First-principles data

| Crystal | Symmetry | System | Theory | Remark | Result | experimental value |
|---|---|---|---|---|---|---|
| KInTi₂O₆ | I4̄2m, No. 121 | under 4 GPa | LAK | - | cell volume per atom 11.4 Å³ per atom | - |
| PdAuSn4Sb4 | C222 | - | PBEsol | - | cell volume per atom 24.7 Å³ per atom | - |
| W₃SnSe₈ | Pmm2, No. 25 | - | r2SCAN | - | density of states within about 0.4 eV of the Fermi energy 0.218 states/eV per atom | - |
| Rb2FBr | P4/mbm | - | WC | - | cell volume per atom 29.5 Å³ per atom | - |
| Sn4Ge3C | P-43m | - | LDA | - | D(EF) 0.093 states/eV per atom | - |
| Ge₂SbGaTe₅ | P3m1, No. 156 | biaxially strained by +1.2% in the (0001) plane | rev-vdW-DF2 | - | out-of-plane strain normal to (0001) -1.428 % | - |
| cadmium(II) chloride | R3̄m, No. 166 | - | r2SCAN+D3(BJ)-ATM | - | frequency of the lowest Γ-point optical mode (negative values denote imaginary frequencies) 133.7 1/cm; ε∞ (isotropic average) 3.240; static refractive index n(0) averaged over directions 1.800; optical anisotropy Δn (ne − no) -0.152 | refractive index = 1.85 (at 589 nm, middle principal value) |
| TaSi | Fm-3m | - | MS2 | - | density of states within about 0.2 eV of the Fermi energy 0.562 states/eV per atom; ⟨vF⟩ 6.620 10⁵ m/s | - |
| sodium chromite | C2/m, No. 12 | - | PBE | - | highest spin moment of any atom 2.354 μ_B | - |
| AlCu | R3̄m, No. 166 | ε = +2.4% along [0001], all other strain components zero | PET-OMat-S (machine-learned potential) | without LO-TO splitting | highest optical phonon frequency at Γ 269 1/cm | - |
| Al₂NP | Cm, No. 8 | constrained to the Ga₂NP lattice | PBE | - | calculated lowest direct band-gap energy E_dir 0.438 eV | - |
| Cu₄GaNbO₈ | I4̄m2, No. 119 | - | PBEsol | - | formation energy per atom -1.22 eV/atom | - |